Relaxed structures from a DFT study of a neutral In atom on Si's site in clean Si(001)-2×1, strained by −3.0% in its plane

They can include metastable forms and reference structures, such as a clean host or a free molecule. Learned potentials proposed many of the starting structures, and made any amorphous part.

A slab (H32InSi223, net moment 1 μB), relaxed in r2SCAN+rVV10 with the first 64 atoms held:
256
Lattice="14.9135 0 0 0 14.9135 0 0 0 32.5" pbc="T T F"
H 1.111 1.864 6
H 2.618 1.864 6
H 4.839 1.864 6
H 6.346 1.864 6
H 8.568 1.864 6
H 10.074 1.864 6
H 12.296 1.864 6
H 13.803 1.864 6
H 1.111 5.593 6
H 2.618 5.593 6
H 4.839 5.593 6
H 6.346 5.593 6
H 8.568 5.593 6
H 10.074 5.593 6
H 12.296 5.593 6
H 13.803 5.593 6
H 1.111 9.321 6
H 2.618 9.321 6
H 4.839 9.321 6
H 6.346 9.321 6
H 8.568 9.321 6
H 10.074 9.321 6
H 12.296 9.321 6
H 13.803 9.321 6
H 1.111 13.049 6
H 2.618 13.049 6
H 4.839 13.049 6
H 6.346 13.049 6
H 8.568 13.049 6
H 10.074 13.049 6
H 12.296 13.049 6
H 13.803 13.049 6
Si 0 1.864 6.993
Si 3.728 1.864 6.993
Si 7.457 1.864 6.993
Si 11.185 1.864 6.993
Si 0 5.593 6.993
Si 3.728 5.593 6.993
Si 7.457 5.593 6.993
Si 11.185 5.593 6.993
Si 0 9.321 6.993
Si 3.728 9.321 6.993
Si 7.457 9.321 6.993
Si 11.185 9.321 6.993
Si 0 13.049 6.993
Si 3.728 13.049 6.993
Si 7.457 13.049 6.993
Si 11.185 13.049 6.993
Si 0 0 8.38
Si 3.728 0 8.38
Si 7.457 0 8.38
Si 11.185 0 8.38
Si 0 3.728 8.38
Si 3.728 3.728 8.38
Si 7.457 3.728 8.38
Si 11.185 3.728 8.38
Si 0 7.457 8.38
Si 3.728 7.457 8.38
Si 7.457 7.457 8.38
Si 11.185 7.457 8.38
Si 0 11.185 8.38
Si 3.728 11.185 8.38
Si 7.457 11.185 8.38
Si 11.185 11.185 8.38
Si 1.864 -0.001 9.765
Si 5.592 0 9.771
Si 9.321 -0.001 9.765
Si 13.049 0.001 9.77
Si 1.864 3.729 9.765
Si 5.593 3.729 9.771
Si 9.321 3.729 9.765
Si 13.05 3.728 9.771
Si 1.864 7.457 9.765
Si 5.592 7.456 9.771
Si 9.321 7.457 9.765
Si 13.049 7.457 9.771
Si 1.864 11.186 9.765
Si 5.593 11.185 9.771
Si 9.321 11.186 9.765
Si 13.05 11.184 9.77
Si 1.863 1.864 11.15
Si 9.321 1.864 11.149
Si 1.864 9.321 11.149
Si 9.322 9.321 11.15
Si 5.593 1.864 11.162
Si 13.049 1.864 11.163
Si 1.863 5.593 11.151
Si 5.593 5.593 11.163
Si 9.322 5.593 11.151
Si 13.049 5.593 11.162
Si 5.593 9.321 11.162
Si 13.049 9.321 11.163
Si 1.863 13.049 11.154
Si 5.593 13.049 11.162
Si 9.322 13.05 11.154
Si 13.049 13.049 11.157
Si 0.008 1.863 12.546
Si 3.721 1.865 12.543
Si 7.464 1.863 12.544
Si 11.177 1.864 12.545
Si 0.006 5.593 12.546
Si 3.721 5.593 12.545
Si 7.464 5.593 12.545
Si 11.179 5.592 12.546
Si 0.008 9.321 12.545
Si 3.721 9.322 12.544
Si 7.464 9.321 12.543
Si 11.178 9.322 12.546
Si 0.001 13.05 12.545
Si 3.723 13.049 12.547
Si 7.462 13.05 12.547
Si 11.184 13.049 12.545
Si 0.012 -0.001 13.936
Si 3.721 0.002 13.935
Si 7.471 0.001 13.938
Si 11.181 -0.001 13.934
Si 0.007 3.728 13.935
Si 3.711 3.727 13.935
Si 7.467 3.727 13.933
Si 11.171 3.727 13.935
Si 0.014 7.458 13.935
Si 3.718 7.458 13.933
Si 7.474 7.458 13.935
Si 11.178 7.457 13.935
Si 0.004 11.186 13.934
Si 3.714 11.184 13.938
Si 7.464 11.183 13.935
Si 11.173 11.186 13.936
Si 5.596 0.004 15.305
Si 13.053 0.01 15.308
Si 1.858 3.729 15.347
Si 5.589 3.726 15.297
Si 9.318 3.725 15.346
Si 13.045 3.727 15.304
Si 1.867 7.46 15.346
Si 5.596 7.459 15.297
Si 9.327 7.456 15.347
Si 13.053 7.458 15.304
Si 1.856 11.193 15.343
Si 5.59 11.181 15.305
Si 9.317 11.189 15.344
Si 13.045 11.175 15.308
Si 1.868 14.91 15.344
Si 9.329 14.905 15.343
Si 1.856 1.859 16.74
Si 5.593 1.87 16.692
Si 9.333 1.855 16.738
Si 13.053 1.873 16.698
Si 1.862 5.595 16.743
Si 5.593 5.593 16.675
Si 9.323 5.59 16.743
Si 13.049 5.593 16.682
Si 1.852 9.33 16.738
Si 5.592 9.315 16.691
Si 9.329 9.326 16.74
Si 13.046 9.312 16.698
Si 5.593 13.049 16.685
Si 13.049 13.049 16.672
Si 9.31 13.047 16.751
Si 1.875 13.051 16.751
Si 7.441 1.848 18.092
Si 3.747 1.865 18.097
Si 11.216 1.874 18.117
Si 14.889 1.873 18.12
Si 3.762 5.596 18.093
Si 7.423 5.589 18.093
Si 11.218 5.59 18.103
Si 14.881 5.595 18.103
Si 3.744 9.337 18.092
Si 7.438 9.32 18.097
Si 11.21 9.312 18.12
Si 14.883 9.311 18.117
Si 7.412 13.048 18.118
Si 11.216 13.041 18.089
Si 3.773 13.05 18.118
Si 14.882 13.058 18.089
Si 3.772 0.011 19.504
Si 7.378 0.003 19.516
Si 3.78 3.732 19.489
Si 7.451 3.716 19.476
Si 11.253 3.743 19.512
Si 14.901 3.745 19.509
Si 11.198 7.44 19.509
Si 14.846 7.442 19.512
Si 3.734 7.469 19.476
Si 7.405 7.453 19.489
Si 3.807 11.183 19.516
Si 7.413 11.175 19.504
Si 11.251 11.189 19.494
Si 14.88 11.198 19.474
Si 11.219 14.901 19.475
Si 14.847 14.909 19.494
Si 1.851 0.009 20.781
Si 1.896 3.78 20.826
Si 9.34 3.752 20.812
Si 1.845 7.434 20.812
Si 9.289 7.406 20.825
Si 1.874 11.204 20.772
Si 9.334 11.177 20.781
Si 9.311 14.895 20.772
Si 5.625 3.668 20.893
Si 5.56 7.518 20.893
Si 5.564 0.02 21.018
Si 13.085 3.735 20.981
Si 13.014 7.45 20.981
Si 5.622 11.165 21.018
Si 13.08 11.202 20.963
Si 13.019 14.896 20.963
Si 1.87 1.88 22.136
Si 9.333 1.853 22.118
Si 1.852 9.333 22.118
Si 9.315 9.305 22.136
Si 9.319 13.039 22.158
Si 1.866 13.06 22.158
Si 1.859 5.616 22.269
Si 9.326 5.57 22.269
Si 13.051 1.846 22.367
Si 13.049 5.592 22.416
Si 13.048 9.339 22.367
Si 5.593 13.05 22.444
Si 13.049 13.049 22.411
Si 5.595 1.907 22.468
Si 5.59 9.279 22.468
In 5.593 5.593 22.625
Si 0.081 1.77 23.653
Si 7.604 1.839 23.696
Si 11.114 1.941 23.665
Si 3.604 1.976 23.733
Si 0.071 9.244 23.665
Si 7.582 9.21 23.732
Si 3.581 9.347 23.697
Si 11.104 9.414 23.653
Si 3.636 12.887 23.729
Si 11.101 12.899 23.714
Si 0.084 13.198 23.713
Si 7.549 13.212 23.73
Si 11.155 5.427 23.753
Si 0.03 5.757 23.753
Si 3.499 5.408 24.001
Si 7.687 5.777 24.002
Si 0.987 11.211 24.443
Si 8.466 11.222 24.438
Si 2.719 14.877 24.438
Si 10.198 14.887 24.443
Si 0.894 3.75 24.501
Si 10.291 7.434 24.501
Si 8.606 3.765 24.56
Si 2.579 7.42 24.559
Si 0.523 0.045 25.227
Si 8.003 0.065 25.237
Si 3.182 11.12 25.238
Si 10.662 11.139 25.227
Si 10.819 3.644 25.275
Si 0.366 7.54 25.275
Si 3.026 3.592 25.404
Si 8.16 7.593 25.404

A slab (H32InSi223, net moment 1 μB), relaxed in r2SCAN+rVV10 with the first 64 atoms held:
256
Lattice="14.9135 0 0 0 14.9135 0 0 0 32.5" pbc="T T F"
H 1.111 1.864 6
H 2.618 1.864 6
H 4.839 1.864 6
H 6.346 1.864 6
H 8.568 1.864 6
H 10.074 1.864 6
H 12.296 1.864 6
H 13.803 1.864 6
H 1.111 5.593 6
H 2.618 5.593 6
H 4.839 5.593 6
H 6.346 5.593 6
H 8.568 5.593 6
H 10.074 5.593 6
H 12.296 5.593 6
H 13.803 5.593 6
H 1.111 9.321 6
H 2.618 9.321 6
H 4.839 9.321 6
H 6.346 9.321 6
H 8.568 9.321 6
H 10.074 9.321 6
H 12.296 9.321 6
H 13.803 9.321 6
H 1.111 13.049 6
H 2.618 13.049 6
H 4.839 13.049 6
H 6.346 13.049 6
H 8.568 13.049 6
H 10.074 13.049 6
H 12.296 13.049 6
H 13.803 13.049 6
Si 0 1.864 6.993
Si 3.728 1.864 6.993
Si 7.457 1.864 6.993
Si 11.185 1.864 6.993
Si 0 5.593 6.993
Si 3.728 5.593 6.993
Si 7.457 5.593 6.993
Si 11.185 5.593 6.993
Si 0 9.321 6.993
Si 3.728 9.321 6.993
Si 7.457 9.321 6.993
Si 11.185 9.321 6.993
Si 0 13.049 6.993
Si 3.728 13.049 6.993
Si 7.457 13.049 6.993
Si 11.185 13.049 6.993
Si 0 0 8.38
Si 3.728 0 8.38
Si 7.457 0 8.38
Si 11.185 0 8.38
Si 0 3.728 8.38
Si 3.728 3.728 8.38
Si 7.457 3.728 8.38
Si 11.185 3.728 8.38
Si 0 7.457 8.38
Si 3.728 7.457 8.38
Si 7.457 7.457 8.38
Si 11.185 7.457 8.38
Si 0 11.185 8.38
Si 3.728 11.185 8.38
Si 7.457 11.185 8.38
Si 11.185 11.185 8.38
Si 1.865 0.001 9.763
Si 5.593 -0.001 9.772
Si 9.321 0.001 9.764
Si 13.05 -0.001 9.772
Si 1.864 3.73 9.763
Si 5.592 3.729 9.772
Si 9.321 3.729 9.764
Si 13.049 3.729 9.771
Si 1.864 7.456 9.764
Si 5.593 7.456 9.772
Si 9.321 7.457 9.764
Si 13.05 7.456 9.772
Si 1.864 11.185 9.764
Si 5.592 11.185 9.772
Si 9.321 11.185 9.764
Si 13.049 11.185 9.772
Si 1.864 1.866 11.147
Si 9.321 1.865 11.149
Si 9.321 5.592 11.15
Si 1.863 9.32 11.148
Si 9.321 9.321 11.15
Si 9.321 13.05 11.148
Si 1.865 13.051 11.147
Si 5.593 1.865 11.163
Si 13.049 1.864 11.162
Si 1.864 5.592 11.15
Si 5.592 5.592 11.165
Si 13.05 5.592 11.164
Si 5.593 9.32 11.163
Si 13.049 9.32 11.163
Si 5.592 13.049 11.165
Si 13.05 13.049 11.165
Si 0.009 1.866 12.542
Si 3.719 1.866 12.543
Si 7.465 1.865 12.545
Si 11.177 1.866 12.545
Si 0.009 5.591 12.547
Si 3.72 5.592 12.547
Si 7.465 5.591 12.546
Si 11.177 5.593 12.546
Si 0.008 9.32 12.544
Si 3.719 9.318 12.543
Si 7.465 9.319 12.546
Si 11.177 9.321 12.545
Si 3.718 13.049 12.547
Si 7.466 13.049 12.545
Si 0.011 13.052 12.545
Si 11.176 13.051 12.546
Si 0.008 0.005 13.933
Si 3.707 0.003 13.933
Si 7.467 0.001 13.934
Si 11.165 0.003 13.936
Si 0.018 3.726 13.937
Si 3.718 3.727 13.936
Si 7.475 3.727 13.936
Si 11.175 3.729 13.936
Si 0.011 7.456 13.935
Si 3.711 7.457 13.936
Si 7.467 7.455 13.936
Si 11.167 7.457 13.936
Si 0.025 11.186 13.931
Si 3.715 11.181 13.932
Si 7.476 11.184 13.934
Si 11.175 11.186 13.934
Si 5.585 0 15.292
Si 13.043 0.012 15.296
Si 5.597 3.725 15.298
Si 13.054 3.729 15.299
Si 5.589 7.454 15.299
Si 13.046 7.46 15.297
Si 5.594 11.179 15.291
Si 13.061 11.197 15.286
Si 1.856 0.002 15.35
Si 9.314 0.005 15.353
Si 1.869 3.723 15.354
Si 9.326 3.728 15.354
Si 1.859 7.453 15.353
Si 9.316 7.456 15.352
Si 1.871 11.175 15.357
Si 9.327 11.183 15.352
Si 5.593 1.859 16.677
Si 13.037 1.871 16.687
Si 5.593 5.589 16.678
Si 13.053 5.594 16.676
Si 5.601 9.319 16.676
Si 13.062 9.335 16.662
Si 1.861 13.048 16.744
Si 5.58 13.045 16.664
Si 9.318 13.051 16.747
Si 13.053 13.06 16.668
Si 1.859 1.862 16.759
Si 9.318 1.868 16.759
Si 1.865 5.588 16.752
Si 9.321 5.592 16.754
Si 1.87 9.309 16.763
Si 9.324 9.319 16.754
Si 3.768 1.845 18.104
Si 7.415 1.864 18.111
Si 11.211 1.879 18.124
Si 14.865 1.871 18.109
Si 3.766 5.578 18.105
Si 7.418 5.587 18.105
Si 11.227 5.599 18.101
Si 14.878 5.594 18.105
Si 3.781 9.298 18.109
Si 7.423 9.312 18.11
Si 11.24 9.342 18.086
Si 14.873 9.321 18.107
Si 3.757 13.041 18.097
Si 7.405 13.04 18.082
Si 11.227 13.071 18.09
Si 14.877 13.054 18.098
Si 11.246 0.005 19.507
Si 14.866 0.003 19.491
Si 3.765 3.709 19.49
Si 7.368 3.732 19.506
Si 14.821 3.736 19.502
Si 11.201 3.754 19.516
Si 3.838 7.431 19.506
Si 7.442 7.445 19.5
Si 11.304 7.478 19.466
Si 14.882 7.454 19.499
Si 3.76 11.172 19.479
Si 7.375 11.188 19.486
Si 11.226 11.21 19.473
Si 14.836 11.192 19.49
Si 3.8 14.896 19.5
Si 7.4 14.893 19.477
Si 9.396 7.522 20.717
Si 9.305 11.25 20.748
Si 1.875 0.001 20.771
Si 1.839 3.709 20.761
Si 9.275 3.709 20.783
Si 1.903 7.464 20.76
Si 1.843 11.176 20.767
Si 9.309 14.889 20.766
Si 13.068 0.004 20.992
Si 5.556 3.698 21.001
Si 13.008 3.734 21.005
Si 5.653 7.411 21.015
Si 13.079 7.45 21.004
Si 5.556 11.17 20.973
Si 13.02 11.204 20.976
Si 5.616 14.884 20.991
Si 9.293 1.837 22.093
Si 1.885 5.587 22.097
Si 1.871 9.317 22.149
Si 9.313 9.377 22.051
Si 1.858 13.044 22.127
Si 1.852 1.859 22.154
Si 9.306 13.061 22.18
Si 5.586 1.828 22.419
Si 13.037 1.869 22.416
Si 5.58 9.302 22.389
Si 13.079 9.337 22.39
Si 5.59 13.017 22.418
Si 13.038 13.055 22.421
Si 5.588 5.537 22.46
Si 13.08 5.588 22.452
In 9.399 5.686 22.453
Si 11.039 1.799 23.628
Si 7.573 9.347 23.593
Si 11.085 9.312 23.599
Si 3.631 1.72 23.715
Si 7.56 1.884 23.678
Si 0.073 1.995 23.717
Si 0.15 5.478 23.662
Si 3.609 5.684 23.678
Si 3.647 9.181 23.713
Si 0.097 9.453 23.716
Si 7.523 12.833 23.744
Si 0.093 12.942 23.69
Si 3.623 13.143 23.688
Si 11.094 13.217 23.736
Si 7.284 5.292 24.071
Si 11.482 5.584 24.185
Si 0.986 0.012 24.448
Si 2.72 3.702 24.447
Si 1.012 7.468 24.437
Si 2.732 11.16 24.447
Si 10.148 11.242 24.446
Si 8.455 14.813 24.438
Si 10.205 3.764 24.524
Si 8.182 7.302 24.507
Si 10.469 7.503 24.939
Si 10.647 0.075 25.23
Si 0.524 3.75 25.237
Si 3.206 7.426 25.232
Si 7.957 11.044 25.225
Si 0.534 11.203 25.241
Si 3.184 14.883 25.238
Si 7.995 3.496 25.391

A slab (H32InSi223, net moment 1 μB), relaxed in r2SCAN+rVV10 with the first 64 atoms held:
256
Lattice="14.9135 0 0 0 14.9135 0 0 0 32.5" pbc="T T F"
H 1.111 1.864 6
H 2.618 1.864 6
H 4.839 1.864 6
H 6.346 1.864 6
H 8.568 1.864 6
H 10.074 1.864 6
H 12.296 1.864 6
H 13.803 1.864 6
H 1.111 5.593 6
H 2.618 5.593 6
H 4.839 5.593 6
H 6.346 5.593 6
H 8.568 5.593 6
H 10.074 5.593 6
H 12.296 5.593 6
H 13.803 5.593 6
H 1.111 9.321 6
H 2.618 9.321 6
H 4.839 9.321 6
H 6.346 9.321 6
H 8.568 9.321 6
H 10.074 9.321 6
H 12.296 9.321 6
H 13.803 9.321 6
H 1.111 13.049 6
H 2.618 13.049 6
H 4.839 13.049 6
H 6.346 13.049 6
H 8.568 13.049 6
H 10.074 13.049 6
H 12.296 13.049 6
H 13.803 13.049 6
Si 0 1.864 6.993
Si 3.728 1.864 6.993
Si 7.457 1.864 6.993
Si 11.185 1.864 6.993
Si 0 5.593 6.993
Si 3.728 5.593 6.993
Si 7.457 5.593 6.993
Si 11.185 5.593 6.993
Si 0 9.321 6.993
Si 3.728 9.321 6.993
Si 7.457 9.321 6.993
Si 11.185 9.321 6.993
Si 0 13.049 6.993
Si 3.728 13.049 6.993
Si 7.457 13.049 6.993
Si 11.185 13.049 6.993
Si 0 0 8.38
Si 3.728 0 8.38
Si 7.457 0 8.38
Si 11.185 0 8.38
Si 0 3.728 8.38
Si 3.728 3.728 8.38
Si 7.457 3.728 8.38
Si 11.185 3.728 8.38
Si 0 7.457 8.38
Si 3.728 7.457 8.38
Si 7.457 7.457 8.38
Si 11.185 7.457 8.38
Si 0 11.185 8.38
Si 3.728 11.185 8.38
Si 7.457 11.185 8.38
Si 11.185 11.185 8.38
Si 1.864 0.001 9.763
Si 5.592 -0.001 9.772
Si 9.321 0.001 9.764
Si 13.049 0 9.772
Si 1.864 3.73 9.763
Si 5.593 3.728 9.771
Si 9.321 3.729 9.764
Si 13.05 3.729 9.772
Si 1.864 7.456 9.764
Si 5.592 7.456 9.772
Si 9.321 7.457 9.764
Si 13.049 7.456 9.772
Si 1.865 11.186 9.764
Si 5.593 11.185 9.772
Si 9.321 11.185 9.764
Si 13.05 11.185 9.772
Si 1.864 1.866 11.147
Si 9.321 1.865 11.149
Si 9.321 5.592 11.15
Si 1.865 9.32 11.147
Si 9.321 9.32 11.149
Si 9.321 13.05 11.149
Si 1.863 13.051 11.148
Si 5.593 1.864 11.163
Si 13.049 1.864 11.163
Si 1.864 5.592 11.151
Si 5.592 5.592 11.164
Si 13.05 5.592 11.164
Si 5.593 9.32 11.163
Si 13.049 9.32 11.164
Si 5.592 13.049 11.165
Si 13.05 13.049 11.165
Si 0.009 1.865 12.543
Si 3.72 1.867 12.542
Si 7.465 1.865 12.545
Si 11.177 1.865 12.545
Si 0.008 5.591 12.547
Si 3.72 5.592 12.547
Si 7.465 5.592 12.546
Si 11.177 5.592 12.546
Si 0.01 9.317 12.543
Si 3.72 9.321 12.544
Si 7.465 9.32 12.545
Si 11.177 9.32 12.546
Si 0.01 13.048 12.547
Si 11.176 13.05 12.545
Si 3.718 13.053 12.545
Si 7.466 13.05 12.546
Si 0.021 0.002 13.933
Si 3.72 0.006 13.933
Si 7.477 0.002 13.936
Si 11.175 0.001 13.934
Si 0.01 3.726 13.936
Si 3.71 3.726 13.936
Si 7.467 3.728 13.936
Si 11.167 3.728 13.936
Si 0.017 7.456 13.936
Si 3.718 7.457 13.935
Si 7.475 7.456 13.936
Si 11.175 7.456 13.936
Si 0.013 11.18 13.932
Si 3.703 11.187 13.93
Si 7.467 11.185 13.934
Si 11.166 11.185 13.934
Si 1.872 0.001 15.35
Si 5.599 0.012 15.297
Si 13.056 0 15.292
Si 5.588 3.729 15.299
Si 13.045 3.725 15.298
Si 5.596 7.46 15.297
Si 13.053 7.454 15.299
Si 5.581 11.197 15.286
Si 13.047 11.18 15.291
Si 9.328 0.004 15.353
Si 1.86 3.723 15.354
Si 9.316 3.728 15.354
Si 1.869 7.453 15.353
Si 9.325 7.456 15.352
Si 1.858 11.175 15.357
Si 9.315 11.183 15.352
Si 5.605 1.871 16.687
Si 13.048 1.86 16.676
Si 5.588 5.595 16.676
Si 13.049 5.589 16.678
Si 5.581 9.336 16.661
Si 13.041 9.32 16.676
Si 1.868 13.047 16.744
Si 13.063 13.045 16.664
Si 5.589 13.06 16.669
Si 9.324 13.051 16.747
Si 1.869 1.861 16.758
Si 9.324 1.867 16.759
Si 1.863 5.588 16.752
Si 9.32 5.592 16.754
Si 1.859 9.309 16.762
Si 9.318 9.319 16.754
Si 14.874 1.845 18.103
Si 3.776 1.87 18.109
Si 7.431 1.88 18.123
Si 11.226 1.864 18.111
Si 3.763 5.592 18.105
Si 7.413 5.601 18.101
Si 11.223 5.586 18.106
Si 14.876 5.578 18.105
Si 3.769 9.319 18.107
Si 7.402 9.344 18.086
Si 11.219 9.311 18.11
Si 14.861 9.297 18.108
Si 11.238 13.039 18.083
Si 14.885 13.041 18.098
Si 3.765 13.053 18.099
Si 7.415 13.072 18.091
Si 3.776 0.002 19.491
Si 7.396 0.007 19.506
Si 3.82 3.734 19.502
Si 11.273 3.731 19.507
Si 14.877 3.708 19.489
Si 7.44 3.755 19.515
Si 11.199 7.445 19.501
Si 14.803 7.431 19.506
Si 3.76 7.453 19.5
Si 7.337 7.48 19.466
Si 3.806 11.19 19.49
Si 7.417 11.212 19.474
Si 11.268 11.187 19.486
Si 14.883 11.171 19.48
Si 11.243 14.893 19.477
Si 14.843 14.896 19.499
Si 9.244 7.527 20.717
Si 9.339 11.255 20.749
Si 1.854 0.001 20.772
Si 1.888 3.707 20.761
Si 9.365 3.717 20.784
Si 1.825 7.464 20.76
Si 1.887 11.175 20.768
Si 9.335 14.895 20.764
Si 5.574 0.004 20.992
Si 5.634 3.733 21.003
Si 13.086 3.696 21
Si 5.563 7.449 21.005
Si 12.989 7.409 21.016
Si 5.622 11.203 20.976
Si 13.087 11.168 20.974
Si 13.027 14.883 20.99
Si 9.349 1.843 22.091
Si 1.84 5.586 22.094
Si 9.328 9.382 22.053
Si 1.872 13.043 22.125
Si 1.876 1.858 22.156
Si 1.858 9.316 22.152
Si 9.339 13.068 22.179
Si 13.057 1.826 22.419
Si 5.606 1.868 22.417
Si 5.562 9.336 22.391
Si 13.063 9.3 22.391
Si 13.053 13.016 22.417
Si 5.605 13.055 22.42
Si 13.052 5.534 22.458
Si 5.562 5.585 22.452
In 9.237 5.696 22.456
Si 7.604 1.795 23.628
Si 7.556 9.307 23.601
Si 11.069 9.345 23.593
Si 0.097 1.714 23.718
Si 11.081 1.884 23.676
Si 3.656 1.998 23.718
Si 3.575 5.481 23.657
Si 0.118 5.678 23.677
Si 0.081 9.174 23.716
Si 3.632 9.456 23.719
Si 11.121 12.834 23.745
Si 3.636 12.945 23.689
Si 0.107 13.137 23.686
Si 7.55 13.213 23.735
Si 11.357 5.285 24.07
Si 7.155 5.574 24.192
Si 2.744 0.015 24.449
Si 1.008 3.697 24.448
Si 2.716 7.47 24.436
Si 0.997 11.154 24.447
Si 8.495 11.237 24.445
Si 10.188 14.812 24.438
Si 8.441 3.759 24.524
Si 10.464 7.298 24.506
Si 8.176 7.493 24.931
Si 7.995 0.07 25.231
Si 3.204 3.754 25.236
Si 0.522 7.419 25.233
Si 10.685 11.043 25.224
Si 3.195 11.206 25.241
Si 0.546 14.876 25.239
Si 10.65 3.49 25.396
